{"compound": "zincblende Al0.67Sc0.33N with 4.17% of the cations replaced by Mg and 4.17% of the anions by O", "system": "0 GPa, Al30Sc16Mg2N46O2 quasirandom supercell, single configuration", "method": "HSE06 on r2SCAN+rVV10 geometries", "remark": "this method missed its lab check", "calculated electronic band gap (counting any defect levels) [eV]": 3.91}
{"compound": "sphalerite-structure AlN:Ga (50 at.% of cations)", "system": "0 GPa, Al24Ga24N48 quasirandom supercell, single configuration", "method": "DFT-PBEsol", "remark": "the same calculation in HSE06 missed its lab check", "calculated electronic band gap (counting any defect levels) [eV]": 2.79}
{"compound": "wurtzite AlN with Sc on 50% of the cation sites", "system": "(0001) film at -3% biaxial strain, one quasi-random Al24Sc24N48 cell", "method": "DFT-r2SCAN", "remark": "the same calculation in HSE06 missed its lab check", "calculated electronic band gap (counting any defect levels) [eV]": 3.64}
{"compound": "180° domain wall on the (010) plane of Pca2_1 Hf0.5Zr0.5O2", "system": "with the tetragonal pattern reversed and the polar layers shifted by half a cell, cations ordered in planes that alternate along c, at +2% biaxial strain across the polar axis", "method": "HSE06 on r2SCAN+rVV10 geometries", "remark": "not checked against measurements", "calculated electronic band gap (of a single domain, on the supercell's k-mesh) [eV]": 5.59, "calculated electronic band gap (with the walls, on the supercell's k-mesh) [eV]": 5.33, "valence-band edge shift with respect to the single domain [eV]": 0.11, "CBM relative to the single-domain CBM [eV]": -0.15}